crystal & space group & system & functional & remark & result \\
\hline
ordered SnS$_{0.5}$Se$_{0.5}$ & Pmn2$_1$ & - & r2SCAN+rVV10 & - & computed band gap 0.81 eV \\
NbTaC & P2/m & under biaxial strain of +1% in the (001) plane, other dimensions fixed & GGA-PBE & - & density of states within about 0.2 eV of the Fermi level 0.307 states/eV per atom \\
Ni$_3$PtSi$_4$ & Pmc2$_1$ & - & GGA-PBE & - & volume 13.0 Å³/atom \\
Pt2Mo2SeTe7 & Pm & - & r2SCAN+rVV10 & - & volume 25.8 Å³/atom \\
rock-salt SrSe & - & - & GGA-PBE & - & Poisson's ratio (Hill average) 0.231; longitudinal speed of sound in a polycrystal 4.180 km/s; transverse speed of sound in a polycrystal 2.472 km/s; elastic Debye temperature 258.6 K \\
TaHfC$_2$ & R$\bar{3}$m & - & PET-OMAD-S (machine-learned potential) & - & volume 11.5 Å³/atom \\
ordered In$_{0.125}$Ga$_{0.375}$Al$_{0.5}$N & Cm & - & r²SCAN & - & shortest distance from N to its first shell of neighbours 1.828 Å; longest distance from N to its first shell of neighbours 2.128 Å \\
ordered GeS$_{0.5}$Se$_{0.5}$ & - & 2D sheet & HSE06@PBE & - & computed band gap 1.77 eV \\
HfZrMo4N6 & P312 & - & r2SCAN+SOC & doubtful: it includes the strain energy of another functional's geometry & energy of formation -0.84 eV/atom \\
D8m W$_5$Si$_3$ & - & +2% strain along [001], no Poisson relaxation & GGA-PBE & - & density of states within about 0.4 eV of the Fermi level 0.583 states/eV per atom \\
B2 ScAg & Pm-3m & - & optB88-vdW & - & density of states within about 0.2 eV of the Fermi level 0.853 states/eV per atom; mean Fermi velocity 4.283 10⁵ m/s \\
HfZr3O8 & Amm2 & +3% biaxial strain in the (010) plane & PET-OMat-S (machine-learned potential) & - & energy relative to the unstrained cell 14.19 meV/atom; mean in-plane stress, positive in tension 5.744 GPa \\
ordered Ga$_{0.25}$Al$_{0.75}$Sb & R3m & - & GGA-PBE & - & computed band gap 0.47 eV \\
FeLaSi & P4/nmm & -4.5% axial strain in the [001] direction & SevenNet-0 (machine-learned potential) & - & energy relative to the unstrained cell 6.067 meV/atom; uniaxial stress, positive in tension -2.179 GPa \\
ordered LiTa$_{0.5}$Nb$_{0.5}$O$_3$ & Amm2 & - & SevenNet-0 (machine-learned potential) & - & bulk modulus 64 GPa \\
Ir$_2$N & Fm$\bar{3}$m & - & MACE-MPA-0 (machine-learned potential) & without LO-TO splitting & top optical phonon 165 cm-1 \\
MoSeTe & - & 2D sheet, +0.5% in-plane biaxial strain & LAK & - & energy relative to the unstrained cell 0.624 meV/atom; mean in-plane stress, positive in tension 0.578 N/m \\
InHg$_2$As & P6$_3$/mmc & under 2 GPa & LDA & doubtful & density of states within about 0.2 eV of the Fermi level 0.250 states/eV per atom \\
Cd2HgTe3 & I-4m2 & - & GGA-PBE & - & bulk modulus 35 GPa \\
BiSbSe$_2$Te & R3m & - & PET-OMat-S+D3(BJ) (machine-learned potential) & - & volume 29.2 Å³/atom \\
Hf$_3$SrBa$_2$O$_9$ & Cmmm & - & MACE-MPA-0 (machine-learned potential) & - & volume 14.6 Å³/atom \\
Sr2ZrTaO6 & P4/mmm & - & SevenNet-0 (machine-learned potential) & - & volume 14.1 Å³/atom \\
WVN$_2$ & Pmm2 & - & SevenNet-l3i5 (machine-learned potential) & - & lowest optical phonon at the zone centre (negative if imaginary) 129.3 cm⁻¹ \\
Ga$_2$CS & R3m & - & AM05 & - & lowest optical phonon at the zone centre (negative if imaginary) 98.37 cm⁻¹ \\
MoV$_2$S$_6$ & P4$_2$/mnm & - & r²SCAN & - & density of states within about 0.4 eV of the Fermi level 0.704 states/eV per atom \\
CsRbSnF6 & P3m1 & +2% biaxial strain in the (10-10) plane & PET-MAD-S 1.6 (machine-learned potential) & - & energy relative to the unstrained cell 1.839 meV/atom; mean in-plane stress, positive in tension 0.778 GPa \\
CdMnSeTe & Cm & -0.75% uniaxial strain along [100] & GGA-PBEsol & - & largest spin moment on one atom 3.940 μB; energy relative to the unstrained cell 0.171 meV/atom; uniaxial stress, positive in tension -0.255 GPa \\
InCa$_2$LiO$_4$ & P4/mmm & - & GGA-PBE & - & computed band gap 0.00 eV \\
Bi$_2$Mg$_4$Se & P4/mmm & - & GGA-PBEsol & - & density of states within about 0.2 eV of the Fermi level 0.381 states/eV per atom \\
MgZn4S5 & R3m & +3% biaxial strain in the (0001) plane & LDA & - & volume 20.0 Å³/atom \\
WN & Fm$\bar{3}$m & - & PET-OMat-S (machine-learned potential) & - & energy relative to the WC type structure 418.4 meV/atom \\
MgSr$_2$BaGe$_2$O$_8$ & P$\bar{3}$m1 & - & GGA-PBE & - & bulk modulus 88 GPa \\